When a neutral Cu vacancy defect (VCu) in La<sub>3</sub>Cu (Imm2, orthorhombic) (supercell of 36 atoms, under lanthanum-rich conditions) is calculated with HSE (remark: doubtful: it includes the strain energy of another functional's geometry), the formation energy is 0.51 eV.